Simulation summary

Crystal, Symmetry, System, Method, Remark, Result
non-crystalline In-Ga oxide of metal composition In:Ga = 1:5, -, "Ga atom (bonded to 4 O; 3.07 Å from the defect) at an O vacancy (charge +2; the missing O was bonded to 3 Ga; nearest metals Ga at 2.2 Å, Ga at 2.6 Å, Ga at 2.9 Å, Ga at 3.1 Å and Ga at 3.1 Å)", HSE06 on r²SCAN geometries, such values missed their lab check; a learned potential made the glass, gallium-71 quadrupolar coupling C_Q -19.0 MHz
clean TiN(100) surface, -, "surface N atom (bonded to 5 Ti, and to Si of the adsorbate; level with the adsorbate-free surface's top heavy atom) beside intact adsorbed SiH2, coverage 0.86 per nm²", RPBE ΔSCF on r²SCAN+rVV10 geometries, "its lab check passed, but had no case like this", N 1s core-level binding energy relative to EF (calibrated against one experimental peak) 397.49 eV; N 1s core-level shift with respect to the substrate line 0.27 eV
"fluorinated bixbyite Y2O3(111), with 3.1 bridging F per nm²", -, "C atom (in C5HF6O2; bonded to O and 2 C; one of 2 alike) of reacted hexafluoroacetylacetone (enol) (split into C5HF6O2 (on Y) and H (on O)), coverage 0.52 per nm²", PBEsol ΔSCF on r²SCAN+rVV10 geometries, "its lab check passed, but had no case like this; other products may be lower; less sure, as electrons probably drifted into a level that the hole pulls down", "C 1s binding energy (referenced to the vacuum level of the adsorbate-free surface, calibrated to one measured line) 292.34 eV"
"(NH2 + H)/AlN(10-10) at full coverage (one NH2 atop each surface Al, one H atop each surface N)", -, "band of the symmetric N-H stretch of weakly hydrogen-bonded NH2 bonded to Al (2 modes per cell) at the reacting site after the step N-H* + N-Hf(NH2)3* → (N)2Hf(NH2)2* + NH3 (earlier: HfCl4 binds at N-H and loses Cl as HCl, then NH3 replaces the grafted group's Cl with NH2, releasing HCl (three times)), 0.9 nm² cell", DFT-PBEsol, the product may have lower forms, intensity-weighted average harmonic wavenumber 3372 cm⁻¹
otherwise saturated H/Si(110) surface, -, "reaction Ga(CH3)2* + H* → GaCH3* + CH4(g) (elimination from an adsorbed fragment; the group's CH3 leaves with the other site's H, and its Ga atom bonds to that site) at two bonded surface atoms (Si-Ga(CH3)2 and Si-H), 1.25 nm² cell", RPBE//r²SCAN+rVV10, not checked against measurements, "E(separated products) − E(initial state) 0.50 eV; energy change to the adsorbed products, before desorption 0.65 eV; desorption energy of the gas-phase product -0.15 eV"
free-standing (001) slab of polar orthorhombic (Pca21) ZrO2 with 6 cation layers, -, "polar axis c, 1×2 cell, with 2 × (OH⁻ added on the positive face and H⁺ added on the negative face), doped with 2 Sm for Zr and 1 O vacancy per 53 Å² cell, dopants in the outermost cation layer at the polarization's negative face", one-shot HSE06 on r²SCAN+rVV10 orbitals and geometries, not checked against measurements; sensitive to the arrangement of H; the k-mesh can miss a band edge; 4f levels left out, surface ionization energy at the positive end of the polarization 7.45 eV; ionisation energy I of the surface with negative bound charge 6.61 eV; P+ surface electron affinity 2.42 eV; electron affinity of the negative polar surface 1.58 eV; calculated band gap (counting any surface states) 5.03 eV
NH2(ads) on Mo(321) with an initial acetylacetonate coverage of 1.8 per nm², -, "1.67 nm² cell, acac: acetylacetonate", RPBE//rev-vdW-DF2, the same calculation in rev-vdW-DF2 missed its lab check on clean surfaces; the layer has a lower arrangement that the search missed; the clean surface's cell may differ in width, change in adsorption energy relative to the clean surface (positive = weaker binding) 0.19 eV
monoclinic hafnium oxide, P2_1/c, "C-Ta pair (CO–TaHf), in its lowest form at each charge", DFT-HSE06, the supercell may bias an open shell's anisotropy; not checked against measurements, "gradient of formation energy against tensile biaxial strain, (001) plane, charge +2, p-type limit (EF at VBM) 21 meV/%; formation energy strain slope, uniaxial tension ∥ [100], q = +2, EF − E_VBM = 0 43 meV/%"
insertion reaction SnCl4 + SiHCl → Sn(SiHCl2)Cl3 in the gas phase, -, -, r²SCAN-D4//ωB97X-D3(BJ), -, enthalpy change from reactants to products at 298 K -253.2 kJ/mol
H at an interstitial site in a-SnO2, -, "charge -1, as a hydroxyl whose O is bonded to Sn at 2.05 Å, Sn at 2.25 Å, with the next O 1.97 Å from H", DFT-r2SCAN, a learned potential made the glass; this method's wavenumbers just missed their lab check, harmonic O-H stretching frequency 3407 cm⁻¹; interatomic distance of the O–H bond 0.982 angstrom; net Bader charge of H 0.61 e
a-InGaZnO4 (6.9 OH/nm²), -, "band of the bend of OH bonded to two Zn (mixed with the Mo-O stretch of O bonded to Ga and Mo; the 2nd highest in wavenumber of 3 such; one mode per cell) at the reacting site before the step O-MoO2Cl* + H2O → O-MoO2(OH)* + HCl (earlier: MoO2Cl2 binds at O-H and loses Cl as HCl), 1.2 nm² cell", DFT-PBEsol, "not checked against measurements; one small patch, and a learned potential made the glass; rough, from few k-points", in-plane infrared intensity Ix + Iy per cell 410 km/mol
chlorine substituting for oxygen in amorphous indium gallium zinc oxide (In:Ga:Zn = 1:4:1), -, "at an O site originally bonded to Ga at 1.85 Å, Ga at 1.90 Å, Ga at 2.13 Å, Zn at 2.20 Å, Fermi level at the conduction band minimum, against ½Cl2 and ½O2", DD-PBE0, a learned potential made the glass; not checked against measurements; one site in one model, formation energy at charge +1 3.41 eV; formation energy at charge -1 2.82 eV